First-principles data

BeZnCd₂S₂Se₂ (Pm, monoclinic) was studied in DFT-HSE06 (remark: doubtful: it includes the strain energy of another functional's geometry), where its energy of mixing from BeCdSSe and ZnCdSSe in the Pmc21 structure equals 10.44 meV/atom.